Simulation summary

With MACE-MPA-0 (machine-learned potential), we obtain for Cu3Ga2Al in P4/mmm an enthalpy of formation of -0.06 eV/atom.